Calculated properties

1. LiTlO (Pmmn): MACE-MPA-0 (machine-learned potential) (remark: doubtful: it relaxed to a cell whose proportions differ from the given one's by over 8%) ΔHf -1.32 eV per atom
2. TiS3 (Cmcm): r²SCAN+rVV10 (remark: doubtful: it includes the strain energy of another functional's geometry) ΔHf -1.23 eV per atom
3. ZrS2I2 (P-1): rev-vdW-DF2 ΔHf -1.23 eV per atom
4. SnGePb4 (P-3m1): HSE06 hybrid DFT (remark: doubtful: it includes the strain energy of another functional's geometry) ΔHf 0.24 eV per atom
5. Ta3Cr2Mo4 (P-3m1): HSE06 hybrid DFT (remark: doubtful: the reference from which the result counts may be unsound) ΔHf 0.27 eV per atom
6. Li2CaPbCl6 (R3): r²SCAN-L (remark: doubtful: it includes the strain energy of another functional's geometry) ΔHf -1.97 eV per atom
7. Ba3CrN3 (Cmcm): r2SCAN meta-GGA ΔHf -0.82 eV per atom
8. CsAuS2O8 (P-1): r2SCAN meta-GGA ΔHf -1.38 eV per atom
9. Ca4N4ClF (C2): DFT (PBEsol) ΔHf -1.49 eV per atom
10. Ga4B3N7 (R3m): PET-OMat-S (machine-learned potential) ΔHf -0.45 eV per atom
11. Zr3TiS8 (P-43m): LAK ΔHf -1.51 eV per atom
12. MnGa2Al6 (P-62m), P-62m order with 67% unlike pairs: PET-OMat-S (machine-learned potential) (remark: not the ground state) ΔHf 0.01 eV per atom
13. PdNSe2F6 (Cmmm): rev-vdW-DF2 ΔHf -0.86 eV per atom
14. SrPdZnAs2 (I-4m2): DFT-LDA (remark: doubtful: it includes the strain energy of another functional's geometry) ΔHf -0.65 eV per atom
15. ScPtCuSn (F-43m): HSE06 hybrid DFT (remark: doubtful: it includes the strain energy of another functional's geometry) ΔHf -0.83 eV per atom
16. B3Al5As3Sb5 (R3m): DFT-LDA (remark: doubtful: it includes the strain energy of another functional's geometry) ΔHf 0.10 eV per atom
17. Ti2SiPTe2 (P-4m2): r²SCAN+rVV10 ΔHf -0.80 eV per atom
18. Li2GeI4 (I4/mmm): HSE06 hybrid DFT (remark: doubtful: it includes the strain energy of another functional's geometry) ΔHf -0.75 eV per atom
19. La4Cd4SiGe3 (C2): HSE06 hybrid DFT ΔHf -0.60 eV per atom
20. Mn8P2Sb5As (Cm): r2SCAN meta-GGA (remark: doubtful: it includes the strain energy of another functional's geometry) ΔHf -0.06 eV per atom
21. Ni3Sb (Pm-3m): vdW-DF-cx ΔHf -0.06 eV per atom [observed: Ni3Sb (δ, Pmmn): formation enthalpy = -0.195 eV/atom]
22. Ag7Al (Fm-3m): DFT-LDA (remark: doubtful: it includes the strain energy of another functional's geometry) ΔHf -0.03 eV per atom
23. Cd4Sn2SeTe5 (P3m1): MACE-MPA-0 (machine-learned potential) ΔHf -0.34 eV per atom
24. Hf2Pt3Ru3 (Pmmm): optB88-vdW (remark: doubtful: it includes the strain energy of another functional's geometry) ΔHf -0.69 eV per atom
25. Re2S3Se (R3m): vdW-DF3-opt2 (remark: doubtful: it relaxed to a cell whose proportions differ from the given one's by over 8%) ΔHf -0.34 eV per atom
26. CdSbP (C2): DFT (PBEsol) ΔHf 0.00 eV per atom
27. SnWSSe3 (Pm): MS-B86bl (remark: doubtful: it includes the strain energy of another functional's geometry) ΔHf -0.20 eV per atom
28. Nb4Ru3PtSi8 (I-42m): DFT (PBEsol) ΔHf -0.49 eV per atom
29. Li2SiO3 (Cmc2_1): r2SCAN meta-GGA (remark: doubtful: it includes the strain energy of another functional's geometry) ΔHf -2.67 eV per atom [observed: formation enthalpy = -1649.5 kJ/mol, or -2.8493 eV/atom (orthorhombic, 298.15 K)]
30. WFeIr2 (P4/mmm): DFT-LDA ΔHf -0.27 eV per atom
31. MgZnPb (P6_3/mmc): r²SCAN+SOC ΔHf 0.08 eV per atom
32. As4Se5 (P2_1/m): r²SCAN+D4 (remark: doubtful: it includes the strain energy of another functional's geometry) ΔHf -0.11 eV per atom